{"compound": "LuCuO2", "space_group": "No. 194", "method": "r2SCAN+U", "atomic volume [Å^3/atom]": 14.5}
{"compound": "TaB2", "space_group": "No. 166", "method": "linear response in r2SCAN", "electron-phonon coupling constant λ (r2SCAN)": 0.33}
{"compound": "half-Heusler HfRhSb", "method": "optB86b-vdW", "D_calc [g/cm3]": 10.92, "formation energy with respect to competing phases [meV per atom]": -210}
{"compound": "Ge4S5", "space_group": "No. 87", "method": "r2SCAN+rVV10", "plasma frequency along the a axis [eV]": 3.59, "plasma frequency ωp along b [eV]": 3.59, "ħω_p,c [eV]": 5.37, "largest principal plasma frequency [eV]": 5.37}
{"compound": "BiRhTe", "space_group": "No. 61", "system": "temperature: 300", "method": "Boltzmann equation in PET-MAD, on a structure that the potential relaxed and DFT didn't", "average phonon thermal conductivity at room temperature from Boltzmann transport with an ML potential [W/(m K)]": 8.19, "κL along the highest-κL direction (BTE, MLIP, 300 K) [W/(m K)]": 8.87, "κL along the lowest-κ direction at room temperature (MLIP, BTE) [W/(m K)]": 7.08, "max/min LTC anisotropy at room temperature (MLIP-BTE)": 1.25, "directionally averaged lattice thermal conductivity κL of the isotopically pure crystal at room temperature from the phonon BTE with an ML potential [W/(m K)]": 8.27, "average phonon linewidth as a percentage of frequency at room temperature from a BTE calculation with a machine learning potential (MLP) [%]": 0.45}
{"compound": "AgAlTeS", "space_group": "No. 9", "method": "r2SCAN+rVV10", "G [GPa]": 18, "Young modulus [GPa]": 49}
{"compound": "MoP2S2", "space_group": "P3m1", "system": "temperature: 300", "method": "r2SCAN+rVV10", "largest eigenvalue of κ_lat (r2SCAN, phonon BTE, T = 300 K) [W/(m K)]": 86.92, "r2SCAN-BTE orientationally averaged lattice thermal conductivity at room temperature in the isotopically pure limit [W/(m K)]": 62.83, "proportion of heat-carrying phonon scattering due to four-phonon interactions in an r2SCAN BTE calculation at room temperature [%]": 10.0, "Λ50 at room temperature (phonon BTE, r2SCAN) [nm]": 103.7, "κph,a (300 K, r2SCAN BTE) [W/(m K)]": 86.92, "b-axis lattice thermal conductivity at room temperature from the Boltzmann transport equation with r2SCAN [W/(m K)]": 86.92}
{"compound": "V2BC", "space_group": "No. 63", "method": "DFT-r2SCAN", "heat of formation [eV atom⁻¹]": -0.72}
{"compound": "chalcopyrite CdSiAs2", "method": "r2SCAN+rVV10", "bulk modulus B [GPa]": 71}
{"compound": "(103) Fe3Ni surface", "space_group": "No. 123", "method": "DFT-r2SCAN", "E_vac − EF [eV]": 4.61}
{"compound": "Sr2HgSn", "space_group": "No. 225", "system": "temperature: 600, bands: hse06, carriers: holes, doping: 19", "method": "perturbation theory (r2SCAN)", "ε_inf specified in the AMSET settings": 47.2}
{"compound": "Fe2ZnGa5", "space_group": "No. 84", "method": "DFT-r2SCAN", "bulk modulus B [GPa]": 93}